DFT-HSE06 run on trigonal ordered Ba₀.₅Ca₀.₅AuBi in P3̄m1, #164, on the lattice of BaCaAu2Sb2 finished: theoretical energy band gap = 0.00 eV
DFT-HSE06 run on tetragonal SrAl₂Te₄ in P4/nbm, #125, -3% biaxial strain in the (110) plane, other dimensions held finished: theoretical energy band gap = 1.92 eV
DD-RSH-CAM run on monoclinic RbTlIn₂Cl₄ in P2/m, #10 finished: theoretical energy band gap = 3.70 eV
DD-RSH-CAM+SOC run on rhombohedral ordered Mg₀.₄Cd₀.₄Hg₀.₂Te in R3m, #160 finished: theoretical energy band gap = 1.33 eV
PBEsol+D3(BJ) run on rhombohedral MgTe in R3m, #160 finished: theoretical energy band gap = 2.54 eV [experiment: MgTe (phase not stated): band gap 3.6 eV]
HSE12s run on cubic ordered Ta₀.₅Nb₀.₅V₂ in F4̄3m, #216, on the lattice of ZrNbV4 finished: theoretical energy band gap = 0.00 eV
PBEsol+DMFT run on orthorhombic Mn₂IrB₂ in Cmmm, #65 finished: theoretical energy band gap = 0.00 eV
PBEsol+DMFT run on Mn2InGa in P4/mmm finished: theoretical energy band gap = 0.00 eV
DFT-HSE06 run on tetragonal ordered Ge₀.₈Si₀.₂ in I4/mmm, #139 finished: theoretical energy band gap = 0.00 eV [experiment: Ge0.8Si0.2 (alloy, Fd-3m): band gap 0.86 eV (single crystal)]
HSEsol run on tetragonal TiV₃NiZn in I4/mmm, #139 finished: theoretical energy band gap = 0.00 eV
r2SCAN+D3(BJ) run on monoclinic ordered PtSe₁.₅S₀.₅ in P2/m, #10 finished: theoretical energy band gap = 0.26 eV
TASK run on B5N2P2As in I-4m2, -3% uniaxial strain along [001] finished: theoretical energy band gap = 0.37 eV
HISS run on trigonal ordered MgPbS₀.₅Se₁.₅ in P3m1, #156 finished: theoretical energy band gap = 2.05 eV
r2SCAN+rVV10 run on rhombohedral MnCr₂SnO₆ in R3, #146 finished: theoretical energy band gap = 1.61 eV
DFT-r2SCAN run on monoclinic ordered Rb₀.₅K₀.₅SbS₂ in C2, #5 finished: theoretical energy band gap = 1.93 eV
DFT-r2SCAN run on monoclinic HfTiWSi₆ in P2, #3 finished: theoretical energy band gap = 0.00 eV
DFT-HSE06 run on InAl5N6 in P31m finished: theoretical energy band gap = 4.39 eV
RS-DDH run on triclinic ordered Ba₀.₅Ca₀.₅Ge₂O₅ in P1, #1 finished: theoretical energy band gap = 5.13 eV
DFT-HSE06 run on monoclinic Ga2S3 in Cc, -0.5% uniaxial strain along [010] finished: theoretical energy band gap = 2.92 eV [experiment: unstrained Ga2S3 (α, monoclinic, Cc): optical gap 3.44 eV]
r2SCAN+SOC run on monoclinic Ga₂S₂Te in Cc, #9, +3% uniaxial strain along [100], other dimensions held finished: theoretical energy band gap = 2.07 eV
DFT-HSE06 run on tetragonal CaCdSi in P4/nmm, #129 finished: theoretical energy band gap = 0.00 eV
r2SCAN+SOC run on tetragonal WCu₂Ag in P4/mmm, #123 finished: theoretical energy band gap = 0.00 eV
DFT-HSE06 run on monoclinic SnSi₂Ge₃ in Cm, #8, +2% biaxial strain in the (001) plane finished: theoretical energy band gap = 0.59 eV
DFT-HSE06 run on monoclinic PdPtAuCu₂ in Cm, #8, at 2.5 GPa finished: theoretical energy band gap = 0.00 eV